First-principles data

| crystal | case | functional | remark | result |
|---|---|---|---|---|
| transition state for diffusion of O into the stepped Rh(211) surface | Γ_O = 9.9 nm⁻² (7 atoms per cell), only the most weakly bound adatom displaced, between the most stable site 0–2.15 Å deep and the most stable site 2.15–4.3 Å deep | rev-vdW-DF2 | a whole plane shifted sideways, so it may depend on the slab's size | O height above the topmost atoms of the clean surface -2.22 Å; shortest O–Rh distance 1.89 Å; r(O···O) to the closest other O in the layer 3.37 Å; net charge on oxygen (Bader partitioning) -0.81 e |
| atomic O on the TiN(100) surface | 1.4 O/nm², most stable site | rev-vdW-DF2 | - | O height above the topmost atoms of the clean surface 2.13 Å; shortest O–Ti distance 1.66 Å; net charge on oxygen (Bader partitioning) -0.90 e |